1. CaIn₇Mg₃ [Cmcm]: DFT (r2SCAN) n(In 5s) per atom summed over filled states 1.4, centre of gravity of the occupied In 5s states with respect to the Fermi energy -5.15 eV, n(In 5p) per atom summed over filled states 2.3, centre of gravity of the occupied In 5p states with respect to the Fermi energy -2.88 eV
2. As₂Ba₂CuO₈ [C2/m]: r²SCAN+U n(Ba 5p) per atom summed over filled states 5.9, normalized first moment of the occupied Ba 5p projected density of states about the VBM -10.20 eV, n(Cu 3d) per atom summed over filled states 9.2, normalized first moment of the occupied Cu 3d projected density of states about the VBM -3.25 eV, n(As 4s) per atom summed over filled states 0.5, normalized first moment of the occupied As 4s projected density of states about the VBM -8.03 eV